{"formula": "Pd(IO3)2 (palladium(II) iodate)", "sg": "No. 61", "case": "scheme: MBD-FI, parts: layers", "xc": "HSE06+MBD-FI (on r2SCAN+rVV10's structures)", "E_exf (HSE06+MBD-FI) [meV/Å²]": 37.3}